the reaction Ru(cymene)(chd)* → Ru(cyclo[C(CH(CH2)(CH3))CHCHC(CH3)CHCH])(chd)* + H* on Ru(10-15) precovered with 5.9 CO per nm², 1.69 nm² cell, chd: 1,3-cyclohexadiene, cymene: p-cymene by harmonic transition-state theory on r2SCAN+rVV10//rev-vdW-DF2 (remark: the same calculation in rev-vdW-DF2 missed its lab check on clean surfaces' barriers; any barrier to entering the layer is left out; may be too fast, as any rise to the separated fragments isn't counted) => log10 of the unblocked reaction probability per gas-surface encounter at 300 °C (no blocking by the layer) 0.0
AlN, interstitial H neighboring substitutional Ti on the Al site, μ_tot(q = +2) = 0 μB, μ_tot(q = +1) = 1 μB, q = +2 in a metastable atomic configuration by r2SCAN + one-dimensional multiphonon theory with HSE06 coupling (remark: one charge is never the lowest (negative U); the pair isn't bound at some charges; from an extrapolated curve; other routes probably dominate; depends on where the coupling is taken; such values missed their lab check badly, and real capture can be far faster) => electron capture cross section by direct multiphonon emission at 300 K for the defect in charge state +2 1.2e-20 cm²
In₂O₃ glass, reaction In-O + H2 → In-H + H-O of one molecule with one In-O bond, one typical site: 2.11 Å bond, attacked In with 5 O neighbors, leaving O with 4 In neighbors, angles to the bond 99°, 117° and 126° by r2SCAN on r2SCAN+rVV10 geometries (remark: barely checked against measurements; a learned potential made the glass; other bonds change too; probably about 0.2 eV too low, to judge by coupled cluster on molecules; the search is unsure in glasses with a metal; reducing the cations instead may be far more favourable) => barrier height ΔE‡ relative to the infinitely separated molecule and glass 1.86 eV, activation energy Ea from the lowest-energy pre-reaction state at the bond 0.37 eV
the reaction Ta(CH3O)5(NH2)* + H* → Ta(CH3O)4(NH2)* + CH3OH* on N-terminated ε-TaN(10-11) by RPBE//rev-vdW-DF2 (remark: this method puts whole depositions too far uphill; a bond is so stretched that an adsorbate may be little more than its pieces) => reaction energy for separately adsorbed reactants and products -0.48 eV